rev-vdW-DF2 gives the reaction ZrCl3* → ZrCl2* + Cl* on Si-terminated ZrSi2(021) (axes c < a < b) a r(Zr···Cl) of the scissile bond in the transition structure of 3.36 Å, a magnitude of the imaginary frequency at the transition state in the rigid-slab approximation of 128 cm^-1, a net atomic Bader charges summed over the adsorbate in the transition state of -0.19 e and a ZPE correction to the forward barrier of -0.01 eV.